Computed values

Ba8Pd3Pt (R-3m)
functional: r2SCAN+rVV10
unscreened Drude ħω_p: 2.39 eV
first (lowest) plasmon energy: 6.43 eV
plasmonic quality factor −ε$_1$/ε$_2$ at 633 nm: 0.07
solar absorptance of an opaque sample: 53 %
daylight transmittance of a 10 nm film: 46 %
spectral extent of optical hyperbolicity: 0.00 eV